Computed values

unsupported 3-cation-layer HfO2 (101) slab cleaved from the tetragonal P42/nmc phase, indexing cell: 3.6 × 3.6 × 5.2 Å, surface substitution: O → 2 F, count on each face: 4 per 45 Å² cell by r2SCAN+rVV10 (remark: the same calculation in HSE06 missed its lab check; it may have no barrier to the lower form; only metastable; the k-mesh can miss a band edge) → IP (bulk VBM, average of both sides) 10.56 eV
substrate-free Hf0.5Zr0.5O2 film with a thickness of 8 cation layers, cut parallel to the (110) plane of the polar Pca21 crystal, polar axis c, Hf and Zr in alternate planes, with 1 × (3 O replaced by 2 N) on each face per 37 Å² cell by r2SCAN+rVV10 (remark: not checked against measurements; the k-mesh can miss a band edge) → IP (surface with the higher vacuum level) 5.37 eV, ionization energy of the surface with the lower vacuum level 5.03 eV, E_EA on the high-vacuum-level side of the film 1.90 eV, depth of the conduction band minimum below the lower of the two surface vacuum levels 1.56 eV, calculated E_gap (counting any surface states) 3.47 eV
a free-standing (110) film of 8 cation layers cut from monoclinic (P21/c) ZrO2, with 2 × (O replaced by 2 F) on each face per 39 Å² cell by r2SCAN+rVV10 (remark: not checked against measurements; the k-mesh can miss a band edge) → E_vac − E_VBM averaged over both surfaces 9.70 eV, average electron affinity (EA) of the top and bottom surfaces 5.33 eV, calculated E_gap (counting any surface states) 4.37 eV